DFT results

## amorphous InGaZnO4 generated with a cooling rate of 270 K/ps, In atom (with a share of the trapped electrons; neighbours O at 1.99, 2.20 and 2.21 Å; nearest metal Zn at 2.53 Å; 4.02 Å from the defect) at interstitial H (charge -1; as a hydroxyl; nearest metals Zn at 2.1 Å, Ga at 2.3 Å, Ga at 2.5 Å, In at 2.9 Å and In at 3.2 Å)
r²SCAN ΔSCF results
remark: not checked against measurements; a learned potential made the glass; metals trap two of the electrons, and in HSE06 such forms are almost never as stable as charge +1; includes a lasting rearrangement of the glass; without the cell's charged background, about 0.2 eV higher per unit of positive charge
core-level In 3d binding-energy shift (relative to its element's mean in the defect-free film): -0.06 eV